Simulation summary

CsHg in Pm-3m / HSE / bulk modulus 5 GPa
PtZn in Pmmn / SevenNet-l3i5 (machine-learned potential) / bulk modulus 136 GPa
BiCsNa2 in Fm-3m, on the lattice of CsNa2Sb / LDA / bulk modulus 25 GPa
K2NbO6Ru in Fm-3m / MACE-MPA-0 (machine-learned potential) / bulk modulus 157 GPa
Pt2Se5Te3V2 in P3m1, on the lattice of Ta2Pt2Se5Te3 / rVV10 / bulk modulus 30 GPa
CoFe3Pt2 in C2/m / SevenNet-0 (machine-learned potential) / bulk modulus 110 GPa
CuIn2Ni2 in P-3m1 / MACE-MPA-0 (machine-learned potential) / bulk modulus 97 GPa
AsGa2In2Sb3 in P3m1 / GGA-PBEsol / bulk modulus 48 GPa